BaIr (space group R-3m) by hybrid DFT (HSE06) => calculated band gap 0.00 eV
Hf3PAs (space group Cmcm) by optPBE-vdW => density of states within about 0.2 eV of the Fermi level 0.494 states/eV per atom
Ag2InGaS4 (space group I-42m) by DFT (r2SCAN) => volume 22.9 Å³ per atom
UPd5Al2 (space group I4/mmm), +2.25% biaxial strain in the (110) plane by MACE-MPA-0 (machine-learned potential) => volume 16.4 Å³ per atom
Cs3Rb3Bi2 (space group P3m1) by DFT (LDA) => calculated band gap 0.00 eV
InAl3BAs5 (space group R3m) by DFT-PBEsol => volume 22.1 Å³ per atom
BaSrAu3Ge4As (space group Pmm2) by SevenNet-0 (machine-learned potential) => lowest optical phonon at the zone centre (negative if imaginary) 16.72 cm⁻¹
Hf4NbFe5 (space group P4/mmm), antiferromagnetic order between adjacent (110) planes by DFT-PBEsol => density 12.38 g/cm³, mean distance to the nearest neighbour 2.652 Å
Fe5Al3 (space group Immm) by DFT-PBEsol => volume 11.1 Å³ per atom
güggenite (MgCu2O3), +6.75% shear, axes [001] and [010] by DFT (r2SCAN) => density of states within about 0.4 eV of the Fermi level 0.355 states/eV per atom, energy relative to the unstrained cell 5.484 meV/atom, shear stress 2.635 GPa
AgAu3O4 (space group P1) by DFT-PBEsol => volume 15.6 Å³ per atom
Ba2PdSe (space group R-3m) by DFT (r2SCAN) => calculated band gap 1.10 eV
In4AlP3As2 (space group Imm2) by PET-OMAD-S (machine-learned potential) => shear modulus (Hill average) 29.37 GPa, Young's modulus (Hill average) 76.24 GPa, Poisson's ratio (Hill average) 0.298, Vickers hardness (empirical estimate) 4.435 GPa, longitudinal speed of sound in a polycrystal 4.620 km/s, transverse speed of sound in a polycrystal 2.479 km/s
TaNbRu4 (space group P-3m1), on the lattice of TaNbCo4 by hybrid DFT (HSE06) => density of states within about 0.4 eV of the Fermi level 0.716 states/eV per atom
Mn2Pd4InBi (space group R-3m) by MACE-MPA-0 (machine-learned potential) => volume 17.4 Å³ per atom
CsCl-type baria by DFT (LDA) => hole mass (harmonic mean over directions) 0.796 m_e